Pt2PdTeSe5 (space group Cm) was studied in PBEsol, where its compression modulus equals 69 GPa.

Hg4PbTe5 (space group R-3m) (on the lattice of Cd4PbTe5) was studied in PBEsol, where its theoretical bandgap energy equals 0.0 eV.

MgInF5 (space group Immm) was studied in MS2, where its ΔEf equals -2.8 eV/atom.

Within PBEsol, ZrBi (space group P213) is found to have a DOS within ~0.2 eV of EF of 0.484 states/eV per atom, a Voigt–Reuss–Hill shear modulus of 52.15 GPa, an E_Hill of 133.6 GPa, a single-crystal elastic constant C11 of 193.4 GPa, a single-crystal elastic constant C12 of 55.57 GPa and a single-crystal elastic constant C44 of 43.23 GPa.

Within OFR2, NbMoCo6 (space group P4/mmm) is found to have a DOS within ~0.2 eV of EF of 0.963 states/eV per atom, a spin polarization near EF of -26.94 % and a maximum local spin moment of 1.243 μ_B.

Within PBEsol, BeCdHgS3 (space group Cm) is found to have a ΔEf of -0.6 eV/atom.

CaPb3Ge2O8 (space group C2) (ε_[010] = -1%, uniaxial) was studied in PBEsol (remark: doubtful), where its orientationally averaged effective hole mass (harmonic average) equals 1.336 m_0.

Within MS0, a two-dimensional crystal of Sn2ZrS6 is found to have an electron affinity χ of 5.5 eV.